Computed values

Task: estimate the r2SCAN+rVV10 result for Co(0001) deposited on WO3(001) (monoclinic tungsten trioxide type) (remark: this method failed a lab check: a work of adhesion's change between two substrates).
Answer: work of separation 1.01 J/m², work of adhesion (at most twice the metal's surface energy) 1.01 J/m² and contact angle 127 degrees

Q: What does r2SCAN+rVV10 give for hexagonal InGaO3(0001) deposited on orthorhombic FeP2(001)?
A: The work of separation is 1.51 J/m², the shortest distance across is 1.58 Å and the interface dipole is -0.0823 eV.

Q: What does r2SCAN+rVV10 with HSE06 band edges give for orthorhombic ScAlN2(010) [wurtzite (10-10)] on a monoclinic TaON(100) substrate, coincidence cell 2?
A: The valence offset (film less substrate) is 0.979 eV and the conduction offset (film less substrate) is 2.11 eV.

Task: estimate the r2SCAN+rVV10 result for fcc Au(100) deposited on tetragonal NbPd3(001).
Answer: work of separation 3.72 J/m², shortest distance across 2.67 Å and contact potential 0.359 eV

Q: What does r2SCAN+rVV10 give for a vertical MgAl2S4/MoTeS heterostructure of monolayers?
A: The binding energy is 14.9 meV/Å², the spacing is 3.41 Å and the interface dipole is -0.137 eV.

Task: estimate the r2SCAN+rVV10 result for I-42m Cu2CdSnS4(103) on I-42d CuInSe2(103).
Answer: work of separation 1.27 J/m², shortest distance across 2.41 Å and interface dipole -0.312 eV

Task: estimate the r²SCAN result for Sc4HfN5 (Immm, No. 71).
Answer: bulk modulus 226 GPa

Q: What does r2SCAN+rVV10 give for cubic GaN(110) deposited on rhombohedral SrZrN2(10-14)?
A: The work of separation is 1.54 J/m², the shortest distance across is 1.82 Å and the interface dipole is 2.15 eV.